First-principles data

[HSE06 on r2SCAN geometries] β-Ga2O3 (C2/m) with Ta on 4.17% of the Ga sites (1.6×10²¹ cm⁻³), periodic array of neutral dopants, site beside 6 O, at the undoped r2SCAN lattice, site symmetry m, no spin-orbit coupling (remark: not checked against measurements): doping-induced shift of the lowest sublevel of the split conduction band edge (majority spin) = -0.653 eV, percentage spectral weight in the lowest-lying majority-spin level of the split conduction band bottom = 8 %, doping-induced shift of the second-lowest sublevel of the split conduction band edge (majority spin) = -0.086 eV, percentage spectral weight of the second-lowest split CBM level, majority-spin channel = 90 %
[LAK on r2SCAN geometries] SrTiO₃ in the cubic Pm-3m structure with 12.5% of the Ti atoms replaced by Si (2.1×10²¹ cm⁻³), periodically repeated neutral dopants, lattice constants fixed at the undoped r2SCAN values, no SOC (remark: not checked against measurements): change in energy on doping of the lowest level arising from the conduction band edge splitting = 0.048 eV, spectral weight of the lowest level formed by splitting of the conduction band edge Ec = 78 %, doping-induced energy shift of the second level from the bottom of the split CB edge manifold = 0.281 eV, spectral weight of the second-lowest level of the split conduction band edge = 14 %